- SnGeSeTe [R3m]: DFT-PBEsol calculated band gap Eg 0.22 eV